DFT results

Formula; Functional; Remark; Substitutional Sc energy relative to the most stable Sc site there [eV]; E(Sc_Al + V_Al pair) − E(most stable Sc state there) [eV]
intragranular diffusion of Sc in bulk Al; DFT (r2SCAN); this method missed its lab check; 0.00; 0.65